Q: What does B2GP-PLYP-D3(BJ)//ωB97X-D3(BJ) give for the gas-phase dissociative electron attachment e⁻ + SiCl3(dmp) → SiCl2(dmp) + Cl⁻ (dmp: 3-dimethylaminopropyl) (remark: not checked against measurements)?
A: The thermochemical threshold Eth(0 K) is 0.94 eV.

Q: What does PBE0-D3(BJ)//ωB97X-D3(BJ) give for the gas-phase dissociative electron attachment e⁻ + TiOBr → TiO + Br⁻ (remark: not checked against measurements)?
A: The thermochemical threshold Eth(0 K) is 0.67 eV.

Task: estimate the r²SCAN-D4//ωB97X-D3(BJ) result for the gas-phase dissociative ionization e⁻ + SnMe3I → SnMe3⁺ + I + 2 e⁻ (remark: not checked against measurements).
Answer: thermochemical threshold Eth(0 K) 9.41 eV

Q: What does CCSD(T)//ωB97X-D3(BJ) give for the gas-phase reaction e + PtO2 → PtO + O⁺ + 2e (remark: not checked against measurements; some of this molecule's thresholds have a large triples correction)?
A: The thermochemical threshold Eth(0 K) is 18.70 eV.

Task: estimate the B2GP-PLYP-D3(BJ)//ωB97X-D3(BJ) result for the gas-phase dissociative ionization e⁻ + W(OH)3 → W(OH)2 + OH⁺ + 2 e⁻ (remark: not checked against measurements; a ground state's spin is unsure).
Answer: thermochemical threshold Eth(0 K) 17.13 eV

Q: What does ωB97M-V//ωB97X-D3(BJ) give for the gas-phase ion-pair formation e⁻ + PMe2(iPr) → PMe(iPr)⁺ + CH3⁻ + e⁻ (remark: not checked against measurements)?
A: The thermochemical threshold Eth(0 K) is 10.36 eV.

Q: What does ωB97M-V//ωB97X-D3(BJ) give for the gas-phase dissociative ionization e⁻ + BMe2(O2CH) → BMe2 + O2CH⁺ (rearranged) + 2 e⁻ (remark: not checked against measurements)?
A: The thermochemical threshold Eth(0 K) is 13.24 eV.

Task: estimate the B2GP-PLYP-D3(BJ)//ωB97X-D3(BJ) result for the gas-phase dissociative ionization e⁻ + ZnMe(iPr) → Zn(iPr)⁺ + CH3 + 2 e⁻ (remark: not checked against measurements).
Answer: thermochemical threshold Eth(0 K) 9.62 eV

Task: estimate the ωB97M-V//ωB97X-D3(BJ) result for electron-induced heterolytic cleavage of gas-phase LiI into the Li cation and the I anion (remark: not checked against measurements).
Answer: thermochemical threshold Eth(0 K) 5.92 eV

Q: What does r²SCAN-D4//ωB97X-D3(BJ) give for the gas-phase electron-impact dissociative ionization SeBr + e⁻ → Br⁺ + Se + 2e⁻ (remark: not checked against measurements)?
A: The thermochemical threshold Eth(0 K) is 14.31 eV.

Q: What does ωB97M-V//ωB97X-D3(BJ) give for the gas-phase dissociative electron attachment e⁻ + GaCl2(OtBu) → GaCl2⁻ + OtBu (remark: not checked against measurements)?
A: The thermochemical threshold Eth(0 K) is 0.60 eV.

Q: What does B2GP-PLYP-D3(BJ)//ωB97X-D3(BJ) give for the gas-phase dissociative ionization e⁻ + MgCl(NEt2) → Mg(NEt2)⁺ (rearranged) + Cl + 2 e⁻ (remark: not checked against measurements)?
A: The thermochemical threshold Eth(0 K) is 11.44 eV.

Task: estimate the ωB97M-V//ωB97X-D3(BJ) result for the gas-phase ion-pair formation e⁻ + ZrCpCl → ZrCl⁺ + Cp⁻ + e⁻ (remark: not checked against measurements).
Answer: thermochemical threshold Eth(0 K) 9.72 eV

Task: estimate the PBE0-D3(BJ)//ωB97X-D3(BJ) result for dissociative electron attachment to gas-phase TeO2(OH) yielding O⁻ and TeO(OH) (remark: not checked against measurements).
Answer: thermochemical threshold Eth(0 K) 1.13 eV

Task: estimate the r²SCAN-D4//ωB97X-D3(BJ) result for the O⁻ + CrCl2⁺ ion-pair channel of gas-phase CrOCl2 under electron impact (remark: not checked against measurements).
Answer: thermochemical threshold Eth(0 K) 13.09 eV

Task: estimate the ωB97M-V//ωB97X-D3(BJ) result for the polar dissociation of an isolated In(OH)2 molecule to In(OH)⁺ and OH⁻ by electron impact (remark: not checked against measurements).
Answer: thermochemical threshold Eth(0 K) 9.11 eV

Task: estimate the r²SCAN-D4//ωB97X-D3(BJ) result for the gas-phase dissociative ionization e⁻ + HiPr-amd → (CH3)2CHNHC(CH3)NC(CH3)2 + H⁺ + 2 e⁻ (parent molecule: N,N'-diisopropylacetamidine).
Answer: thermochemical threshold Eth(0 K) 17.02 eV

Q: What does B2GP-PLYP-D3(BJ)//ωB97X-D3(BJ) give for the gas-phase reaction e + SiFBr2 → SiBr2 + F⁺ + 2e (remark: not checked against measurements)?
A: The thermochemical threshold Eth(0 K) is 22.01 eV.

Task: estimate the B2GP-PLYP-D3(BJ)//ωB97X-D3(BJ) result for the gas-phase dissociative electron attachment e⁻ + MoHCl3 → MoHCl2⁻ + Cl (remark: not checked against measurements).
Answer: thermochemical threshold Eth(0 K) 1.57 eV

Q: What does r²SCAN-D4//ωB97X-D3(BJ) give for the gas-phase dissociative ionization e⁻ + BCl3(OH2) → BCl3 + H2O⁺ + 2 e⁻ (remark: not checked against measurements)?
A: The thermochemical threshold Eth(0 K) is 12.57 eV.

Q: What does r²SCAN-D4//ωB97X-D3(BJ) give for the gas-phase dissociative ionization e⁻ + Hf(NMe2)2 → Hf(NMe2)⁺ + NMe2 + 2 e⁻ (remark: not checked against measurements)?
A: The thermochemical threshold Eth(0 K) is 9.57 eV.

Task: estimate the B2GP-PLYP-D3(BJ)//ωB97X-D3(BJ) result for the gas-phase dissociative ionization e⁻ + HfOBr2 → HfBr2⁺ + O + 2 e⁻ (remark: not checked against measurements).
Answer: thermochemical threshold Eth(0 K) 14.75 eV

Q: What does CCSD(T)//ωB97X-D3(BJ) give for the gas-phase dissociative ionization e⁻ + ZnCl(OiPr) → ZnCl + OiPr⁺ (rearranged) + 2 e⁻ (remark: not checked against measurements)?
A: The thermochemical threshold Eth(0 K) is 9.54 eV.

Q: What does PBE0-D3(BJ)//ωB97X-D3(BJ) give for the reaction Ir(OH)2(g) + e⁻ → Ir(OH)(g) + OH⁺(g) + 2e⁻ (remark: not checked against measurements; a ground state's spin is unsure)?
A: The thermochemical threshold Eth(0 K) is 16.89 eV.